Calculated properties

formula	space group	case	functional	result
Cu2Sb2Se5	-	sheet	PBE	cell parameter a 3.892 Å; mean NN distance 2.689 Å; thickness excluding van der Waals radii 12.60 Å; shortest Cu–X distance (X in the first shell) 2.610 Å; longest Cu–X distance (X = first-shell neighbor) 2.660 Å
Co2Fe5NiPt2	P4/mmm, #123	-	PET-OMat-S (machine-learned potential)	ΔH_f -0.09 eV per atom